First-principles data

- Y2GaGe (P21/m): DFT-r2SCAN average Bader charge of Y 1.55 e, average Bader charge of Ga -1.36 e, average Bader charge of Ge -1.73 e
- ErCo2Ge2 (I4/mmm): DFT-r2SCAN net magnetic moment excluding 4f moments 0.00 μB per formula unit
- Y6ZnIn5 (Cmmm): DFT-r2SCAN EFG V_zz (Zn) 0.20 ×10²¹ V/m², EFG asymmetry parameter η at the Zn site 0.92, Zn quadrupolar coupling constant C_Q (absolute value) 0.596 MHz, highest NQR transition frequency for Zn 0.160 MHz
- La2FePdSi4 (Amm2): DFT-r2SCAN average Bader charge of La 1.47 e, average Bader charge of Fe 0.03 e, average Bader charge of Pd -0.96 e, average Bader charge of Si -0.50 e
- C22H32MnN12O10 (P-1): r2SCAN+rVV10 VBM offset between the two spin channels 1.64 eV, CBM offset between the two spin channels 0.00 eV
- Na3HF2 (Immm): r2SCAN shifted to the HSE06 gap direct optical absorption onset E_onset at 1 μm⁻¹ 6.86 eV, calculated E_onset − E_g 1.00 eV, direct optical absorption onset E_onset at 10 μm⁻¹ 6.99 eV, α_dir(589 nm) 0.00 per μm, ideal solar conversion efficiency of a 0.5 micron thick PV cell without phonon-assisted absorption 0.0 %
- ScZrTi (Cmcm): DFT-r2SCAN average Bader charge of Sc 0.91 e, average Bader charge of Zr -0.18 e, average Bader charge of Ti -0.73 e
- YNi8Si3 (C2/c): DFT-r2SCAN average QTAIM atomic volume of Y 13.8 Å3, average QTAIM atomic volume of Ni 11.8 Å3, average QTAIM atomic volume of Si 11.8 Å3